Computed values

| compound | method | remark | out-of-plane static dielectric constant of the film |
|---|---|---|---|
| Pca21 ZrO2(110) on Im-3m Fe(110) | r2SCAN+rVV10 | this method missed its lab check | 24.5 |
| c-BN(110)/fcc Au(110) | r2SCAN+rVV10 | this method missed its lab check | 7.14 |
| rhombohedral Al<sub>2</sub>O<sub>3</sub>(0001)/cubic RuAl(111) | r2SCAN+rVV10 | this method missed its lab check | 11.3 |
| ferroelectric orthorhombic ZrO<sub>2</sub>(100)/fcc Ni(100) | r2SCAN+rVV10 | this method missed its lab check | 20.9 |